DFT results

We ran PET-OMat-S (machine-learned potential) on monoclinic Li2NiAlO4 (space group C2/m, no. 12) and found that its lowest zone-center optical phonon frequency (negative if imaginary) is -206.4 cm⁻¹.
When monoclinic GeCSe4 (space group C2/m, no. 12) is calculated with DFT-PBEsol, the atomic volume is 26 Å^3/atom.
We ran PBE+U on monoclinic Ba3SrCo2O6 (space group Cc, no. 9) and found that its atomic volume is 17 Å^3/atom.
We ran DFT-r2SCAN on rhombohedral MgZnO2 (space group R-3m, no. 166) and found that its atomic volume is 10 Å^3/atom.
In experiments on unstrained ZnS0.5Te0.5 (alloy), the band gap is 2.36 eV. We ran HSE06@PBE on rhombohedral Zn2STe (space group R3m, no. 160) (+1.6% biaxial strain in (0001), no Poisson relaxation) and found that its theoretical energy gap is 1.1 eV.
We ran DFT-PBEsol on trigonal SnSi5C6 (space group P3m1, no. 156) and found that its length of lattice vector a is 3.158 angstrom, its lattice parameter c is 15.57 angstrom, its volumetric mass density is 4.088 g/cm^3, its mean distance to the closest neighbouring atom is 1.896 angstrom, its min. Si–1NN distance is 1.841 angstrom and its longest Si–neighbour distance in the first coordination sphere is 1.926 angstrom.
When monoclinic Sc4InAl3N8 (space group C2/m, no. 12) (-0.5% uniaxial deformation along [100]) is calculated with DFT-PBE, the length of lattice vector a is 13.61 angstrom, the b lattice parameter is 3.082 angstrom, the lattice parameter c is 10.29 angstrom, the volumetric mass density is 4.791 g/cm^3, the mean distance to the closest neighbouring atom is 2.128 angstrom and the min. Al–1NN distance is 2.064 angstrom.
We ran DFT-PBE on tetragonal Zr2Ge2PF (space group P4mm, no. 99) and found that its volumetric mass density is 6.069 g/cm^3, its mean distance to the closest neighbouring atom is 2.613 angstrom, its length of lattice vector a is 3.634 angstrom, its lattice parameter c is 7.825 angstrom and its average F-site bond length (5 nearest neighbors) is 2.668 angstrom.
We ran DFT (LDA) on trigonal MoReS2Se2 (space group P3m1, no. 156) (remark: doubtful: it includes the strain energy of another functional's geometry) and found that its E_f is -0.6 eV/atom.
When WC-type niobium mononitride (+2% biaxial strain in (0001), no Poisson relaxation) is calculated with DFT-PBEsol, the DOS within ~0.2 eV of EF is 0.129 states/eV per atom, the ΔE vs. the undeformed cell is 20.51 meV per atom and the average in-plane normal stress (+ tensile, − compressive) is 15.03 GPa.
When WRu (space group P4/mmm) is calculated with PET-OMat-S (machine-learned potential), the atomic volume is 15 Å^3/atom.
When orthorhombic Ga4P3N (space group Amm2, no. 38) is calculated with MACE-MPA-0 (machine-learned potential), the lowest zone-center optical phonon frequency (negative if imaginary) is 83.41 cm⁻¹.
We ran PET-OMat-S (machine-learned potential) on tetragonal BaCuGaP2 (space group I-4m2, no. 119) and found that its atomic volume is 21 Å^3/atom.
In experiments on SrTiO3 (Pm-3m), the Debye temperature is 433 K (oxygen-deficient, n-type). In experiments on SrTiO3 (perovskite, Pm-3m), the transverse speed of sound is 4.77 km/s (isotropic aggregate value). In experiments on SrTiO3 (perovskite, cubic, Pm-3m), the longitudinal speed of sound is 8.029 km/s (298 K, Hill average of single-crystal constants, ultrasonic pulse). When rhombohedral STO (SrTiO3) (space group R3m, no. 160) is calculated with rigid-ion Morse (force field) (remark: doubtful: the cell is unstable against strain in DFT), the aggregate compressional wave velocity VP is 7.680 km s⁻¹, the polycrystalline shear wave velocity is 4.373 km s⁻¹ and the Debye temperature derived from elastic moduli is 630.8 K.
We ran SevenNet-l3i5 (machine-learned potential) on rhombohedral Zn3Sc2O6 (space group R3m, no. 160) and found that its elastic constant C44 is 43.94 GPa, its Poisson's ratio (Hill) is 0.341, its aggregate compressional wave velocity VP is 6.747 km s⁻¹, its polycrystalline shear wave velocity is 3.316 km s⁻¹ and its Debye temperature derived from elastic moduli is 476.5 K.
We ran DFT-r2SCAN on CaBe2Ge2-type SrPt2As2 (remark: doubtful: it includes the strain energy of another functional's geometry) and found that its E_f is -0.8 eV/atom.